Simulation summary

## klockmannite CuSe (space group P6₃/mmc, hexagonal)
r2SCAN + spin-orbit coupling results
remark: The undoped crystal's own electrons and holes change the coefficient by 10 μV/K or more up to 10²¹ per cm³ at 300 K, up to 10²¹ at 600 K and up to 10²¹ at 900 K, and the second set's often at heavier doping and lower temperature too. Those values hang on the overlap, and on giving electrons and holes the same relaxation time. r2SCAN can close a real gap
undoped Seebeck coefficient (300 K): 8 μV/K
undoped Seebeck coefficient (600 K): 16 μV/K
undoped Seebeck coefficient (900 K): 25 μV/K

## BaCaAl4O8 (space group Imm2)
DFT (r2SCAN) results
elastic constant (C11): 164 GPa
elastic constant (C12): 48.0 GPa
elastic constant (C13): 52.3 GPa
elastic constant (C22): 205 GPa
elastic constant (C23): 65.0 GPa
elastic constant (C33): 165 GPa